Simulation summary

At the r2SCAN+U level, TiVO4 (space group Pm) shows a magnetic polarization J of 0.17 T.